Calculated properties

RPBE run on Ti adatom on the Si-terminated C49 TiSi2(110) surface, lowest-energy displacement pattern found for the top atoms in the termination's own unit cell (remark: the same calculation in r2SCAN missed its lab check on pure metals' adatoms; its lowest form is Si vacancy plus Ti on Si's site plus 2 × Si adatom; a lower path may exist; a lower form of the defect may exist; may not be converged with the cell's size; uses lower magnetic states in which it wasn't relaxed; this form of the face wouldn't be stable in equilibrium) finished: hopping barrier across [001] measured from the deepest metastable state on the hop path = 2.03 eV, ETS − E(unreconstructed defect) for migration across [001] = 1.82 eV